DFT results

* SiO2 on Si0.75Ge0.25(110) coherently strained to Si, Si dangling bond (backed by three Si, a centre of the Pb family) with B in place of the Si near the interface, Si0.75Ge0.25 side of interface 2, d = 0.8 Å: DFT-HSE06 (remark: one site in one model; not checked against measurements) passivation reaction energy (negative if exothermic) exchanging atoms with α-rhombohedral B and Si (Fermi level at mid-gap of Si0.75Ge0.25) 0.10 eV
* a Si dangling bond (backed by three C) with B in place of the Si near the interface of nitrided SiO2 on the polar faces of 4H-SiC, 0.7 Å into the 4H-SiC from interface 1, the Si face, (0001), of 4H-SiC against nitrided SiO2: DFT-r2SCAN (remark: one site in one model; not checked against measurements) passivation reaction energy (negative if exothermic) exchanging atoms with α-rhombohedral B and Si (Fermi level at mid-gap of 4H-SiC) -0.34 eV